First-principles data

fcc Rh(111) dosed at random with C to 8.0 atoms/nm² and then annealed, configurational average (2 samples), supercell area A = 100 Å² / r2SCAN meta-GGA (remark: not checked against measurements) / share of surface-reflected electrons that conserve k∥: 0.29 / fraction of electron reflection that is interband: 0.51
CsCl-type ScAl(110) carrying a lone C adsorbate in every surface cell, lateral cell area of 128 Å² / r2SCAN meta-GGA (remark: not checked against measurements; the bare face reconstructs in this cell; includes a change of the whole surface's reconstruction) / share of surface-reflected electrons that conserve k∥: 0.78 / fraction of electron reflection that is interband: 0.11